Calculated properties

According to PET-OMAD-S (machine-learned potential), vanadium trifluoride oxide [P2_1/c, monoclinic] (remark: doubtful: it includes the strain energy of another functional's geometry) has a total energy with respect to the Pnc2 structure of -74.65 meV atom⁻¹.